Simulation summary

According to DFT (PBEsol), Se replacing N (Se_N) in wurtzite aluminium nitride ((0001)-oriented, in-plane biaxial strain of +0.75%, 1 of 18 sites doped) has a lattice constant a of 3.138 Å, a lattice constant c of 5.111 Å, a mean distance from the doped site to its 4 nearest neighbours of 2.330 Å and a change in volume per atom of 3.067 %.